We ran DFT (PBEsol) on v_O⁰ (site 1 of 8) in triclinic O2Si (P1) (24-site supercell, μ_Si at the Si-rich limit) and found that its defect formation enthalpy ΔHf is 1.34 eV.
We ran DFT (PBEsol) on v_Al⁰ (site 1 of 5) in trigonal Al10TaW (P312) (36-atom cell, chemical potentials of the pure elements) (remark: doubtful: it includes the strain energy of another functional's geometry) and found that its defect formation enthalpy ΔHf is 2.33 eV.
When v_Si⁰ in orthorhombic ordered Ge0.875Si0.125 (Amm2) (32-site supercell, μ_Ge at the Ge-rich limit) is calculated with DFT (PBEsol) (remark: doubtful), the defect formation enthalpy ΔHf is 2.32 eV.
When a neutral Co vacancy in Heusler Co2MnGa (Fm-3m) (32-atom cell, from the pure elements) is calculated with PET-OMat-S (machine-learned potential), the defect formation enthalpy ΔHf is 1.20 eV.
We ran DFT (PBEsol) on v_I⁰ (next to 1 Ag and 3 Cu) in trigonal AgCuI2 (P3m1) (36-atom cell, chemical potentials of the pure elements) and found that its defect formation enthalpy ΔHf is 3.27 eV.
When v_Te⁰ (site 5 of 5) in monoclinic Mo2SSe2Te5W2 (Cm) (24-atom cell, chemical potentials of the pure elements) is calculated with rVV10, the defect formation enthalpy ΔHf is 2.11 eV.
We ran SevenNet-l3i5 (machine-learned potential) on v_O⁰ (site 2 of 9) in trigonal La5O9Y (P3m1) (45-atom cell, chemical potentials of the pure elements) and found that its defect formation enthalpy ΔHf is 6.06 eV.
We ran PET-MAD-S 1.6 (machine-learned potential) on Sb_Al⁰ in trigonal AlAsInSb (P3m1) (36-atom cell, chemical potentials of the pure elements) and found that its defect formation enthalpy ΔHf is 1.95 eV.
When v_Ge⁰ (site 3 of 4) in trigonal ordered Sn0.375Si0.125Ge0.5 (P3m1) (32-atom cell, chemical potentials of the pure elements) is calculated with DFT (PBEsol) (remark: doubtful), the defect formation enthalpy ΔHf is 1.61 eV.
We ran PET-OMat-S+D3(BJ) (machine-learned potential) on Cu_i⁰ in orthorhombic ordered W0.5Mo0.5S2 (Pmma) (24-atom cell, chemical potentials of the pure elements) and found that its defect formation enthalpy ΔHf is 0.90 eV.
When a neutral Au vacancy in NaAu2 (Fd-3m) (24-atom cell, Na-rich) is calculated with DFT (PBE), the defect formation enthalpy ΔHf is 0.38 eV.
We ran optB88-vdW on Se_Pd⁰ in orthorhombic PdSe2 (24-site supercell, μ_Pd at the Pd-rich limit) (remark: doubtful: it includes the strain energy of another functional's geometry) and found that its defect formation enthalpy ΔHf is 2.15 eV.
We ran DFT (PBE) on v_Se⁰ (site 2 of 2) in monoclinic ordered ZnS0.6Se0.4 (Cm) (30-atom cell, chemical potentials of the pure elements) and found that its defect formation enthalpy ΔHf is 3.24 eV.
We ran WC on Y_i⁰ in trigonal Ge2Te5Y2 (P-3m1) (36-atom cell, chemical potentials of the pure elements) (remark: doubtful: it includes the strain energy of another functional's geometry) and found that its defect formation enthalpy ΔHf is -1.95 eV.
We ran DFT (PBE) on O_i⁰ in tetragonal Ag3I2Na3O2 (P-4m2) (30-atom cell, chemical potentials of the pure elements) (remark: doubtful: it includes the strain energy of another functional's geometry) and found that its defect formation enthalpy ΔHf is 0.73 eV.
When a neutral Mg-on-Zn antisite (site 2 of 2) in Mg3CdZn2O6 (Cm) (36-atom cell, from the pure elements) is calculated with revTPSS (remark: doubtful: it includes the strain energy of another functional's geometry), the defect formation enthalpy ΔHf is -2.58 eV.